Formula  Case  Functional  Remark  Result
aqueous-phase scission of the silicon–germanium bond in SiH2(GeH3)-GeH3 (a molecular model for SiGe) by HF  explicit solvation by 4 further H2O, 1 mol dm⁻³ etchant, by an associative mechanism  ωB97M-V/C-PCM//B3LYP-D4  this method missed its lab check  Gibbs free energy of association of the separated reactants into the reactant complex at 25 °C 42.0 kJ mol⁻¹; Gibbs activation energy ΔG‡ of TS1 measured from the separate reactants (2 H transfers with formation of the Si-F bond, 25 °C) 83.6 kJ mol⁻¹; Gibbs energy change from the separated reactants to the first intermediate (adduct) at 25 °C 81.6 kJ mol⁻¹; ΔG of the product complex vs. separated reactants (25 °C) -32.1 kJ mol⁻¹
atomic Cl on the Ti(0001) surface  1.9 Cl atoms/nm², most stable site  rev-vdW-DF2  magnetic, but relaxed without spin  Δz of Cl from the topmost clean-surface atoms (positive outward) 1.81 Å; shortest Cl–Ti distance 2.50 Å; Bader charge on Cl -0.75 e
one zirconium adatom on unsupported graphene with a 555–777 reconstructed divacancy  adatom at its binding site  r2SCAN+rVV10  this method missed its lab check  perpendicular distance from the mid-plane of the sheet 1.64 Å
bare TiN(100)  Al atom (in C2H6Al; bonded to 2 C, and to N and Ti of the surface) of the adsorbed product of the step AlMe3 → AlMe2* + Me*, coverage 0.86 per nm²  PBEsol ΔSCF on r2SCAN+rVV10 geometries  not checked against measurements; the program warned about the relaxation's electronic state; the product may have lower forms  core-level Al 2p3/2 binding-energy shift (relative to Al bonded to 3 C in gaseous AlMe3, after adding the adsorbate-free surface's work function) -3.84 eV